AgZn2GaS4 (I-4) by r2SCAN+rVV10 → ΔH_f -0.78 eV atom⁻¹
SmCuIn₂(112) slab (I4/mmm) by r²SCAN → γ_surf 1.06 J/m^2
BaCuSb (P63/mmc) by r²SCAN → G-modulus 33 GPa, tensile modulus 80 GPa
ZrMnPt6 (Fm-3m) by r²SCAN → calculated density 17.42 g/cm^3, cohesive energy E_c 6.18 eV atom⁻¹
calcium dihydroxide (P-3m1) by the Bethe-Salpeter equation (on r2SCAN's bands) → BSE binding energy of the lowest singlet exciton 0.948 eV, energy of the lowest singlet exciton relative to the lowest triplet 205.2 meV, first bright exciton's oscillator strength in its most strongly absorbed polarisation 7.9 per nm³, total oscillator strength of the first bright excitonic transition 5.25 per nm³, splitting between the lowest singlet and the first non-dark singlet 0.000 meV, splitting between the lowest singlet and the lowest bright exciton 0.000 meV
Ho₅SiS₅(001) slab (C2/m) by r²SCAN → γ_surf 0.88 J/m^2
Cu₂ZnGeTeS₃ (P1) by r2SCAN+rVV10 → calculated density 5.02 g/cm^3, energy relative to the most stable decomposition products 48 meV/atom, cohesive energy E_c 3.66 eV atom⁻¹
moganite (silicon(IV) oxide) by r²SCAN → ΔH_f -3.01 eV atom⁻¹ [experiment: SiO2 (α quartz, P3121): formation enthalpy = -911 kJ/mol (298.15 K)]
BaAgO₂ (P4/mmm) by r²SCAN → ΔR between polarizations at 633 nm 45 points, average interband ε_2 from 800 to 2500 nm 0.3, mean absorption cross section per unit volume of a small sphere in water at wavelengths from 700 to 1350 nm 14.9 μm² per μm³, mean absorption cross section per unit volume of a small sphere in water at wavelengths from 400 to 700 nm 26.0 μm² per μm³
NaMgBO₃(011) slab (C2/c) by r²SCAN → ionization potential (IP) 4.72 eV
Ti2CAs (P63/mmc), (10-10) surface by r²SCAN → work function Φ 4.63 eV
In3Se4 (R-3m) by phonons alone in PBEsol, at 300 K → electron MFP at 300 K 7.9 nm